| Formula | Space group | Functional | Energy separation ΔE to the next valence band [eV] |
|---|---|---|---|
| TbCsSiS4 | P212121 | r2SCAN+rVV10 | 0.00 |
| BaGe6N8 | Imm2 | DFT-r2SCAN | 0.17 |
| C6H18MgN4O12S2 | P-1 | r2SCAN+rVV10 | 0.27 |
| C3S8 | P-1 | r2SCAN+rVV10 | 0.13 |
| Cs6U5O28As4 | P-1 | DFT-r2SCAN | 0.06 |
| lithium borocarbide | P63/mmc | DFT-r2SCAN | 0.00 |
| CsNaPbF6 | P312 | DFT-r2SCAN | 0.00 |
| DyTbNBrCl2 | C2/m | r2SCAN+rVV10 | 0.46 |